a-Si:H (10% H, H$_{12}$Si$_{108}$ cell), reaction Si-Si + CH3OH → Si-OCH3 + H-Si of one molecule with one Si-Si bond, averaged over 3 representative bonds / PBE0-D3(BJ) on r2SCAN+rVV10 geometries (remark: the same calculation in r2SCAN+rVV10 missed its lab check on reaction energies; a learned potential made the glass; some cells of the glass have a lower form; many such bonds gave no path; at some sites the attacked bond doesn't fully break; at some sites the search may have missed a lower form) / reaction energy (from the free gas and the empty glass, negative if favourable): 1.43 eV
clean Si(001)-2×1 with +3.0% in-plane biaxial strain, reaction In (second layer) + Si (top layer) → In (top layer) + Si (second layer) (direct exchange between the top two layers; the two bonded atoms swap places directly, with no adatom or vacancy to help), 2.51 nm² slab cell / HSE06-D3(BJ)//r2SCAN+rVV10 (remark: not checked against measurements; a bare dimer is flat rather than buckled in some state; its electronic state is in doubt; on this stretched face a flat dimer may be lower) / reaction energy: -0.68 eV
loss of one H atom from adsorbed CH$_{3}$OH to the Mo(110) surface, leaving CH$_{3}$O* and H*, at an oxygen precoverage of 8.0 atoms per nm², simulation cell of 1.12 nm² in the surface plane / RPBE//rev-vdW-DF2 (remark: not checked against measurements) / reaction energy (each species adsorbed separately): -0.96 eV
α-cristobalite SiO$_{2}$(101) terminated by 4.9 non-geminal single silanol groups per nm², reaction O-GaEt2* → O-Ga(CH2CH2)* + C2H6 (hydrogen transfer between ligands; following O-H* + GaEt3 → O-GaEt2* + C2H6; the grafted Ga is bonded to one O and one OH of the surface), 1.63 nm² slab cell / ωB97M-V//r2SCAN+rVV10 (remark: not checked against measurements) / reaction energy (to the separated products): 2.46 eV
CH$_{2}$OH* dissociating to HCHO* + H* on Al/Cu-terminated η2-CuAl(001) (b < c < a) / optB88-vdW//rev-vdW-DF2 (remark: not checked against measurements) / reaction energy (each species adsorbed separately): -0.54 eV
otherwise clean AlAs(110), reaction AsH3(g) + CH3* → AsH2* + CH4(g) (exchange with a surface group; the molecule's H atom bonds to the surface group's C atom, and the rest of the molecule stays on the surface) at a surface Al atom, a neighbouring As bears H, 1.36 nm² cell / HSE06-D3(BJ)//r2SCAN+rVV10 (remark: not checked against measurements) / reaction energy (from the separated reactants to the separated products): -0.89 eV / reaction energy (from the separated reactants to the adsorbed products, before desorption): -1.21 eV
cleavage of Zr(C$_{2}$H$_{5}$)Br$_{3}$* into Zr(C$_{2}$H$_{4}$)Br$_{3}$* + H* on a D0₂₃ ZrAl$_{3}$(110) slab terminated by Al / rev-vdW-DF2 (remark: this method puts whole depositions too far uphill) / reaction energy (each species adsorbed separately): -0.03 eV
reaction Ta((CH3)3CN)(N(CH3)2)3(NH3)* → Ta((CH3)3CN)(N(CH3)2)2(NH3)* + N(CH3)2* on N-terminated ε-TaN(10-11) / RPBE//rev-vdW-DF2 (remark: this method puts whole depositions too far uphill; a pose with a barely broken bond is lower) / reaction energy (each species adsorbed separately): -2.36 eV
decomposition of surface-bound RhCl$_{2}$ to surface-bound RhCl and chlorine adatom on Rh(100) / r2SCAN+rVV10//rev-vdW-DF2 (remark: this method puts whole depositions too far uphill) / reaction energy (each species adsorbed separately): -0.10 eV
the reaction Al(CH3CH(CH2)CH3)2* + NiCl2* → Al(CH3CH(CH2)CH3)2Cl* + NiCl* on Al-terminated NiAl(100) / RPBE//rev-vdW-DF2 (remark: this method puts whole depositions too far uphill) / reaction energy (each species adsorbed separately): 0.15 eV
the reaction AlH(CH3)I* → Al(CH3)I* + H* on Al/Cu-terminated θ-CuAl2(101) / RPBE//rev-vdW-DF2 (remark: this method puts whole depositions too far uphill) / reaction energy (each species adsorbed separately): -0.15 eV
HI* → H* + I* on CH$_{3}$-precovered Ru(0001) (6.9 CH$_{3}$/nm²), simulation cell of 1.02 nm² in the surface plane / rev-vdW-DF2 (remark: not checked against measurements) / reaction energy (each species adsorbed separately): -2.12 eV